At the r2SCAN level, Al$_2$Cu$_3$Ni$_3$Mn$_4$ (P-6m2, No. 187) shows a maximum local magnetic moment of 4.03 μ_B, a spontaneous magnetization of 0.00 T, a modulus of the electron spin polarization P(E$_F$) of 0.0 % and a min(E$_{non}$-FM) − E$_{FM}$ of -87 meV per magnetic atom. According to PBE, RbFe2S3 (Cmcm) has a maximum local magnetic moment of 2.31 μ_B, a spontaneous magnetization of 0.00 T and a min(E$_{non}$-FM) − E$_{FM}$ of -219 meV per magnetic atom. According to r²SCAN+U, MnBaSi$_2$O$_6$ (P2$_1$, No. 4) has a maximum local magnetic moment of 4.02 μ_B, a spontaneous magnetization of 0.00 T and a min(E$_{non}$-FM) − E$_{FM}$ of -20 meV per magnetic atom. At the HSE06 level, rock-salt EuSe (Fm-3m, No. 225) shows a maximum local magnetic moment of 6.92 μ_B, a spontaneous magnetization of 1.36 T and a min(E$_{non}$-FM) − E$_{FM}$ of 2 meV per magnetic atom. Experiment gives EuSe (Fm-3m) an ordered moment of 6.96 μB (NaCl type, for Eu, extrapolated to 0 K) and a saturation magnetisation of 1.32 T.